Computed values

Pb5S2SeTe2 in I4mm, +3% biaxial strain in the (110) plane / AK13 / electron effective mass 0.48 m₀
AgAl in P2₁3 / HSE06 / average DOS within approximately ±0.2 eV of the Fermi level 0.164 states/eV per atom
PtAgF6 in R-3, at 8 GPa / r²SCAN / lattice parameter a 4.873 Å / unit cell dimension c 13.93 Å / calculated density 7.249 g/cm3 / ⟨dNN⟩ 1.958 Å / d_min(Ag–first shell) 2.207 Å / largest Ag–ligand distance in the first coordination shell 2.207 Å
La₄IrO₇ in C2/m, at a pressure of 4 GPa / r²SCAN / average DOS within approximately ±0.4 eV of the Fermi level 0.207 states/eV per atom
In2Al2STe3 in P3m1, +1% biaxial strain in the (0001) plane / HSE06+D3 / calculated minimum direct band gap 1.091 eV / hole effective mass (harmonic mean over directions) 0.358 m₀ / strain energy per atom 1.582 meV atom⁻¹ / mean in-plane stress σ∥ (positive = tensile) 0.795 GPa
C₂H₆Zn in P2₁/c, at a pressure of 2 GPa / HSE06+D3(BJ) / calculated bandgap 5.37 eV
Ba₂MgN₆Ge₆O₆ in R3̄ / PBEsol / formation energy per atom -1.11 eV/atom
C₁₀H₁₀F₆IN₂P in C2/m, ε_biax = -0.5% in the (100) plane / LDA / calculated minimum direct band gap 3.381 eV
ScIr₂Al in Fm3̄m, with the lattice vectors of ScIr₂Cd / LDA / compression modulus 144 GPa
TaW₂S₄Se₂ in P3m1, ε_biax = +0.75% in the (0001) plane / rMGGAC / average DOS within approximately ±0.2 eV of the Fermi level 0.264 states/eV per atom
PbZn₄Se₅ in I4/mmm / SCAN / formation energy per atom -0.38 eV/atom
AgBiSiSe4 in C2, C2 order / PET-OMAD-S (machine-learned potential) / V/N 26.6 Å^3/atom